r2SCAN gives the (100) surface of HfTi2Al2 in P4/mbm (11.1 Å film) a nearest-neighbor distance averaged over all atoms of 2.691 angstrom, a distance between the top and bottom atomic planes of the slab of 9.793 angstrom and a shortest interatomic distance d_min of 2.590 angstrom.
r2SCAN predicts that the (0001) surface plane of InAu3Sn3 intermetallic in #148 (11.9 Å film) has a nearest-neighbor distance averaged over all atoms of 2.782 angstrom, a distance between the top and bottom atomic planes of the slab of 9.856 angstrom and a shortest interatomic distance d_min of 2.757 angstrom.
PBEsol predicts that a (001) thin film of CrIr2 intermetallic (about 8 Å thick ({0001} on the underlying hexagonal axes), with Pd for the outermost Ir) has a nearest-neighbor distance averaged over all atoms of 2.576 angstrom, a height difference Δz between the highest and lowest atoms of 6.652 angstrom and a substituent–host NN distance in the slab of 2.622 angstrom.
r²SCAN+D3(BJ) gives a 2D slab of ZrVSnSe6 (zirconium vanadium tin selenide) in #8 (1 layer) a nearest-neighbor distance averaged over all atoms of 2.598 angstrom, a height difference Δz between the highest and lowest atoms of 3.265 angstrom, a lattice constant a of 3.649 angstrom and a unit-cell parameter b of 19.44 angstrom.